compound; symmetry; system; theory; remark; result
a-InGaZnO4 (cooling rate 3 K/ps); -; O atom (bonded to 1 In and 2 Ga at 1.89 to 2.09 Å), no defects, quench #8; LAK on r²SCAN geometries; "such values missed their lab check; a learned potential made the glass"; quadrupole coupling C_Q of ¹⁷O 3.49 MHz
La-Ta co-doped m-ZrO2 (P21/c), 6.25 cat% La and 6.25 cat% Ta; -; on a (001) polar-phase template at 0% epitaxial strain, in its own energetically favored orientation, one Zr28La2Ta2O64 quasirandom configuration; PBEsol; not checked against measurements; "shortest edge of the pseudocubic cell 5.086 Å; middle edge of the pseudocubic cell 5.276 Å; longest edge of the pseudocubic cell 5.304 Å"
cubic Cu; Fm-3m, #225; cleavage along a (111) plane doped with Zr at Cu sites, Zr areal density 4.52 nm⁻², i.e. 1 per 4 in-plane primitive cells, uncharged cell, interlayer spacing 2.06 Å at the cut; RPBE on rescaled r²SCAN geometries; not checked against measurements; "change in the rigid work of separation per Zr atom (from the pure crystal's) -0.14 eV; peak traction (in rigid separation, estimated at r2SCAN's peak opening) 16.2 GPa; relative change in the peak traction (from the pure crystal's, estimated at r2SCAN's peak opening) -6.8 %"
monoclinic (P21/c) Hf0.5Zr0.5O2 with Y on 6.25% of the cation sites, Sc on 6.25% of the cation sites and compensating vacancies on 3.12% of the O sites; -; stress-free, one quasi-random Hf14Zr14Y2Sc2O62 cell; r2SCAN; "not checked against measurements; the polar phase is strongly distorted"; energy relative to the polar Pca21 phase -36.8 meV per formula unit
substrate-free ZrO2 film 6 cation layers thick, cut parallel to the (010) plane of the antipolar Pbca crystal; -; Miller indices referred to a 10.1 × 5.3 × 5.1 Å cell, under +3% biaxial strain, clean surfaces; r²SCAN on r²SCAN+rVV10 geometries; "not checked against measurements; it may have no barrier to the lower form; only metastable"; "surface energy (mean of both faces, relative to the equally strained crystal) 1.4 J/m²; energy relative to the bulk monoclinic (P21/c) phase without strain 496.4 meV per cation; magnitude of the difference between its faces' vacuum levels 0.00 eV"
free-standing rock-salt (Fm-3m) MgO(100) slab with 8 cation layers; -; oxygen added in peroxide form, 1 O per side in a 35 Å² (2×2) cell; PBEsol on r²SCAN+rVV10 geometries; not checked against measurements; "surface energy (mean of both faces, relative to the crystal and free O2 at 0 K) 1.3 J/m²; energy relative to the bulk rock salt (Fm-3m) phase and free O2 at 0 K 182.8 meV per cation; energy change from the bare film (per O added as a peroxide, taking up O2, negative if favorable) 0.735 eV; magnitude of the difference between its faces' vacuum levels 0.00 eV"
reaction Ti(N(CH3)2)2* → Ti(CH3NCH2)(N(CH3)2)* + H* on Si-terminated C54-TiSi2(111); -; -; harmonic transition-state theory on optB88-vdW//rev-vdW-DF2; "the same calculation in rev-vdW-DF2 missed its lab check on barriers; the barrier may be too low, as DFT didn't follow the whole path"; "log10 of the forward rate constant in s⁻¹ (200 °C) 3.7; log10 of the forward rate constant in s⁻¹ (300 °C) 5.3; log10 of the forward rate constant in s⁻¹ (400 °C) 6.4; log10 of the backward rate constant in s⁻¹ (300 °C, per site at unit coverages) 7.5"
amorphous Al2O3 with 7.2×10¹⁴ OH/cm²; -; "reaction [CHO2]* + MoCl5 → Cl* + [CHO2]MoCl4* at a full inhibitor layer of HCOOH (bound by HCOOH + OH* → CHO2* + H2O; 4.5 per nm²), less one molecule per cell,, 1.11 nm² supercell"; r²SCAN+rVV10; "not checked against measurements; one patch of a glass that a learned potential made; other bonds change too; the slab has a lower form"; reaction energy (from the separated reactants to the adsorbed products) -0.35 eV
ZnO (P63mc) with Br on 2.78% of the O sites (1.2×10²¹ cm⁻³); -; periodic array of neutral dopants, at the undoped r2SCAN lattice, no spin-orbit coupling; HSE06 on r²SCAN geometries; this method missed its lab check; "rise of the absorption edge (undoped host with as many electrons in rigid bands) 1.320 eV; optical effective mass (undoped host with as many electrons in rigid bands) 0.447 m_e; unscreened plasma energy (undoped host with as many electrons in rigid bands) 1.90 eV"
Ru(acac)2(CO)2 adsorbed on Ru(0001); -; acac: acetylacetonate; detailed balance with unit sticking on r²SCAN+rVV10//rev-vdW-DF2; the same calculation in rev-vdW-DF2 missed its lab check on binding energies; "log10 of the desorption rate constant in s⁻¹ (200 °C) -18.8; log10 of the desorption rate constant in s⁻¹ (300 °C) -11.7; log10 of the desorption rate constant in s⁻¹ (400 °C) -6.8"
adsorbate-free Si(001)-2×1 with SB steps in the rebonded configuration; -; reaction SiH3Cl(g) → SiH2Cl* + H* (dissociative adsorption) at two neighbouring rebonded atoms at a step's foot (bare Si and bare Si), 4.73 nm² surface cell; transition-state theory on RPBE//r²SCAN+rVV10; "r2SCAN+rVV10 missed its lab check on barriers; the steps were kept buckled, though a level form with spins is lower in some methods"; "log10 of the rate of crossing the barrier in s⁻¹ (from the gas at 1 Torr, per free site, 400 °C) -0.1; log10 of the rate of crossing the barrier in s⁻¹ (from the gas at 1 Torr, per free site, 600 °C) 0.5; log10 of the rate of crossing the barrier in s⁻¹ (from the gas at 1 Torr, per free site, 800 °C) 0.8; log10 of the rate of crossing the barrier in s⁻¹ (from the gas at 1 Torr, per free site, 1000 °C) 1.1"
halite-type Al0.75Sc0.25N with indium replacing 8.33% of the host cations; -; σ = 0, single SQS configuration, Al32Sc12In4N48; r²SCAN+rVV10; -; "mean Bader charge of Al 2.52 e; mean Bader charge of Sc 1.90 e; mean Bader charge of In 1.68 e; mean Bader charge of N -2.30 e"